DFT results

## SrCuAsF (P4/nmm)
BLYP results
near-Fermi-level density of states (DOS, window half-width ≈ 0.2 eV): 0.382 states/eV per atom

## ZrCo7 (P-6m2)
DFT (PBEsol) results
near-Fermi-level density of states (DOS, window half-width ≈ 0.2 eV): 1.104 states/eV per atom
near-E_F spin polarization: -58.38 %
polycrystalline shear modulus in the Voigt-Reuss-Hill approximation: 70.24 GPa
modulus of elasticity (Hill average): 189.2 GPa
C11: 283.0 GPa
C12: 185.4 GPa